{"compound": "trigonal RbK3Na2As2", "space_group": "P3m1, no. 156", "system": "-3% uniaxial strain along [11-20]", "method": "HSE06", "remark": "without LO-TO splitting", "top zone-centre optical mode [1/cm]": 176}
{"compound": "monoclinic ordered In0.5Al0.5S", "space_group": "Cm, no. 8", "method": "r²SCAN+rVV10", "remark": "without LO-TO splitting", "top zone-centre optical mode [1/cm]": 510}
{"compound": "shirokshinite (KNaMg2Si4O10F2)", "method": "r2SCAN", "remark": "without LO-TO splitting", "top zone-centre optical mode [1/cm]": 1149}
{"compound": "NiAs-type SnCu", "space_group": "P63/mmc", "system": "+3% shear strain between [0001] and [11-20]", "method": "PET-OMAD-S (machine-learned potential)", "remark": "without LO-TO splitting", "top zone-centre optical mode [1/cm]": 234}
{"compound": "orthorhombic YSeI", "space_group": "Pmmn, no. 59", "system": "-1% biaxial strain in the (001) plane", "method": "HSE06+D3", "remark": "without LO-TO splitting", "top zone-centre optical mode [1/cm]": 214}
{"compound": "cubic VIrSi", "space_group": "F-43m, no. 216", "method": "r2SCAN", "remark": "without LO-TO splitting", "top zone-centre optical mode [1/cm]": 320}
{"compound": "orthorhombic V3Cu", "space_group": "Cmmm, no. 65", "system": "at 10 GPa", "method": "HSE06", "remark": "without LO-TO splitting", "top zone-centre optical mode [1/cm]": 283}
{"compound": "cubic CuPt3Al8", "space_group": "Pm-3m, no. 221", "method": "MACE-MPA-0 (machine-learned potential)", "remark": "without LO-TO splitting", "top zone-centre optical mode [1/cm]": 303}